DFT results

Crystal & Case & Method & Calculated width of the largest electronic gap close to E_F [eV] & Calculated ε(lowest unoccupied) − ε(highest occupied) [eV] & experiment \\
\hline
rhombohedral As2Te3 & Ni_Te (3-fold site), 1 in every 21 substituted & HSE06 hybrid DFT & 0.297 & 0.297 & undoped As2Te3 (monoclinic, C2/m): band gap = 1.0 eV (0 K) \\